Within r2SCAN+D3(BJ), substitutional zinc on the gallium site (Zn(Ga)) (3-fold site) in GaB3N2P2 (Cm) (on 1 of 4 sublattice sites) is found to have a DOS near EF (about ±0.4 eV) of 0.035 states/eV per atom.

Ag2In6Sn intermetallic (Cm) was studied in DFT (PBEsol), where its DOS near EF (about ±0.4 eV) equals 0.410 states/eV per atom.

Within DFT (PBEsol), substitutional calcium on the yttrium site (Ca(Y)) in ThSi2-type yttrium disilicide (I41/amd) (on 1 of 10 sublattice sites) is found to have a DOS near EF (about ±0.4 eV) of 0.421 states/eV per atom.

Within MS-PBEl, Nb substituting for Ta in Ti3TaC2N2 (R-3m) (1 in 4) is found to have a DOS near EF (about ±0.4 eV) of 0.358 states/eV per atom.